| Crystal | Space group | Method | Remark | ΔE_f [eV atom⁻¹] | measured |
|---|---|---|---|---|---|
| GaIn₄La₆Zn | I4/mmm | SevenNet-l3i5 (machine-learned potential) | - | -0.51 | - |
| Cu₂O₅Sr₃ | Immm | r2SCAN-L | doubtful: it includes the strain energy of another functional's geometry | -2.11 | - |
| CaPtN | P42/mmc | r²SCAN | - | -0.84 | - |
| GaS | R3m | r2SCAN+D3(BJ) | - | -0.82 | GaS (P63/mmc): formation enthalpy = -196 kJ/mol |
| BiCa₄ITe₂ | I4/mmm | PET-OMat-S (machine-learned potential) | - | -1.41 | - |
| ordered Hg₀.₂₅Zn₀.₇₅Se₀.₇₅Te₀.₂₅ | P3m1 | GGA-PBEsol | - | -0.45 | - |
| SnVZr | I4/mmm | r²SCAN | - | -0.34 | - |
| Cu₂MgSeSiTe₃ | Cm | MACE-MPA-0 (machine-learned potential) | - | -0.35 | - |
| C₃Hf₂Ti₂ | I4/mmm | r²SCAN | - | -0.89 | - |
| Co₂NbPt | Fm3̄m | HSE | - | -0.45 | - |
| MoRu₇ | Fmm2 | HSE | doubtful: it includes the strain energy of another functional's geometry | -0.04 | - |
| SrNiF6 | R-3 | GGA-PBEsol | - | -2.42 | - |